Computed values

| Crystal | System | Method | Ionization energy [eV] |
|---|---|---|---|
| CdF2 | 2D form | DFT-r2SCAN | 9.14 |
| BiSb5Te9 | sheet, +2% uniaxial strain in its plane, at right angles to a shortest lattice vector | HSE06@PBE | 5.30 |